Computed values

## monoclinic hafnium oxide (P21/c, #14), nearest-neighbor Cu_i–Lu_Hf pair, charge -1, spin 1/2, about C1 symmetry, nucleus: Hf with 7 O at 2.07 to 2.28 Å and 1 Cu at 2.69 Å, 2.69 Å from the atom with the most spin
DD-PBE0 on HSE06 geometries results
remark: this charge is never the stable one
local spin population from Voronoi analysis: 0.099 electrons